First-principles data

SevenNet-l3i5+D3(BJ) (machine-learned potential) gives YSc3AlN5 (space group Imm2) a ΔH_f of -1.80 eV atom⁻¹.
DFT-PBEsol gives orthorhombic CsLaCdN₂ (space group #36) a ΔH_f of -0.32 eV atom⁻¹.